DFT results

[PET-OMAD-S (machine-learned potential)] W3ReO12 (space group #8) (remark: without LO-TO splitting): maximum zone-center phonon frequency (no LO-TO splitting) = 1003 cm^-1
[SevenNet-l3i5 (machine-learned potential)] Rh8Fe (space group #139) (remark: without LO-TO splitting): maximum zone-center phonon frequency (no LO-TO splitting) = 200 cm^-1
[PBEsol] Sc4FeZn3 (space group #123) (remark: without LO-TO splitting): maximum zone-center phonon frequency (no LO-TO splitting) = 295 cm^-1
[PET-MAD-S 1.6+D3(BJ) (machine-learned potential)] C6H22Br4N2Sn (space group #2), at 3 gigapascals (remark: without LO-TO splitting): maximum zone-center phonon frequency (no LO-TO splitting) = 3248 cm^-1
[SevenNet-0 (machine-learned potential)] Ag7Cu (space group #225) (remark: without LO-TO splitting): maximum zone-center phonon frequency (no LO-TO splitting) = 173 cm^-1
[r2SCAN] WAl3 (space group #139) (remark: without LO-TO splitting): maximum zone-center phonon frequency (no LO-TO splitting) = 384 cm^-1
[SevenNet-0 (machine-learned potential)] YPdAu4 (space group #63) (remark: doubtful: it relaxed to a cell whose proportions differ from the given one's by over 8%; without LO-TO splitting): maximum zone-center phonon frequency (no LO-TO splitting) = 151 cm^-1
[PBEsol] CsSiH (space group #11) (remark: without LO-TO splitting): maximum zone-center phonon frequency (no LO-TO splitting) = 1846 cm^-1
[PET-OMat-S (machine-learned potential)] K4PdP2 (space group #166) (remark: without LO-TO splitting): maximum zone-center phonon frequency (no LO-TO splitting) = 356 cm^-1
[PET-OMat-S (machine-learned potential)] Ni3SbI3 (space group #6) (remark: without LO-TO splitting): maximum zone-center phonon frequency (no LO-TO splitting) = 236 cm^-1
[BLYP] LiAuAl2Se4 (space group #121) (remark: without LO-TO splitting): maximum zone-center phonon frequency (no LO-TO splitting) = 380 cm^-1
[BEEF-vdW] ScTaRuIn (space group #99) (remark: without LO-TO splitting): maximum zone-center phonon frequency (no LO-TO splitting) = 216 cm^-1